DFT results

Compound	Case	Functional	Remark	Result
chlorine-terminated Si(001)-2×1 surface, in-plane strain +3.0% (positive = tensile)	reaction H(g) + Cl* → HCl(g) (abstraction by a radical) at a surface Si atom, lateral cell area of 2.51 nm²	r2SCAN+rVV10	not checked against measurements	binding energy before reaction (negative if bound) -0.07 eV; energy change on going from the separated reactants to the separated products -0.38 eV; reaction energy excluding product desorption (separated reactants to adsorbed products) -0.59 eV; E_des (product) 0.21 eV
fluorinated m-HfO2(-111), F areal density 18.3 × 10¹⁴ cm⁻²	etch step *HfF5 + HCl(g) → *HfF5-Cl + H (on 1 F) (HCl splitting its H-Cl bond), A = 1.31 nm² per surface cell	ωB97M-V//r2SCAN+rVV10	not checked against measurements; the surface is metastable, as it has a lower form	initial-state adsorption energy E_ads (negative values indicate binding) -0.38 eV
Si0.5Ge0.5(100)-(2×1), with one H on each dimer atom	etch step (*Ge)2(*SiH)GeH + Cl2(g) → (*Ge)2GeHCl + *SiHCl (Cl2 breaking the Ge-Si dimer bond), 1.22 nm² cell	HSE06-D3(BJ)//r2SCAN+rVV10	not checked against measurements; one random arrangement of the alloy	initial-state adsorption energy E_ads (negative values indicate binding) -0.24 eV; reaction energy relative to the separated reactants -3.27 eV
α-quartz SiO2(0001) slab at a geminal hydroxyl coverage of 9.7 OH/nm²	etch step (*O)SiF3 + MeOH(g) → *OH + SiF3(OCH3)(g) (MeOH breaking the last Si-O back bond; once the site has reacted with 1 HF), 1.44 nm² slab model	HSE06-D3(BJ)//r2SCAN+rVV10 with a CCSD(T) cluster correction	not checked against measurements	binding energy of the reactant to the surface (negative if bound) -0.56 eV; ΣE(isolated products) − ΣE(isolated reactants) 0.31 eV; final-state energy relative to the separated reactants (products still adsorbed) -0.02 eV
β-Si3N4(0001) with 6.0 NH2 and 6.0 NH per nm²	etch step (*N)Si(OH)3 + H2O(g) → *NH + Si(OH)4(g) (H2O breaking the last Si-N back bond; once the site has reacted with 2 H2O), 1.50 nm² cell	ωB97M-V//r2SCAN+rVV10 with a CCSD(T) cluster correction	not checked against measurements	initial-state adsorption energy E_ads (negative values indicate binding) -0.52 eV; energy change of reaction, separated reactants to products after desorption -0.07 eV; E(adsorbed products) − E(separated reactants) -1.23 eV; reaction energy of the product desorption step 1.17 eV
H-Ge(111) surface with each top Ge atom singly terminated	etch step (*Ge)SiHF2 + HF(g) → *GeH + SiHF3(g) (HF breaking the last Si-Ge back bond), 1.25 nm² slab model	HSE06-D3(BJ)//r2SCAN+rVV10	not checked against measurements	binding energy of the reactant to the surface (negative if bound) -0.23 eV; ΣE(isolated products) − ΣE(isolated reactants) -1.05 eV; final-state energy relative to the separated reactants (products still adsorbed) -1.25 eV; energy required to desorb the volatile reaction product 0.21 eV